Computed values

Compound & Symmetry & System & Method & Remark & Surface energy per unit area [J/m2] \\
\hline
Mg$_5$Pt$_6$Al & Immm & (001) face, 12.4 Å film & SevenNet-0 (machine-learned potential) & - & 1.19 \\
ScPd$_4$Ga$_2$Al & R-3m & (10-10) face, 3.8 Å film & rev-vdW-DF2 & doubtful: it includes the strain energy of another functional's geometry & 1.47 \\
trigonal LuLi2KSb2 & P-3m1, trigonal & (11-20) surface, 11.5 Å thick & r2SCAN+rVV10+SOC & doubtful: it includes the strain energy of another functional's geometry & 0.60 \\
HfZrAg & I4mm & (100) surface, 6.4 Å film & MACE-MPA-0 (machine-learned potential) & - & 1.65 \\